compound	functional	remark	energy of reaction with all species adsorbed separately [eV]
reaction RhCl(CO)₂* + Si* → Rh(CO)₂* + SiCl* on the Rh(100) surface	RPBE//rev-vdW-DF2	this method puts whole depositions too far uphill	-0.61